DFT results

## ordered W0.5Mo0.5O3 in Pmc21, #26, 2D form, 2-layer
GGA-PBE results
remark: doubtful: it includes the strain energy of another functional's geometry
energy of cleavage: -0.07 J m⁻²

## TaW(100) in C2/m, #12, 16.0 Å thick film
MACE-MPA-0 (machine-learned potential) results
surface energy: 3.34 J m⁻²